We ran HSE06 on Y3ZrO in R-3m, #166 and found that its density of states within about 0.4 eV of the Fermi level is 1.023 states/eV per atom.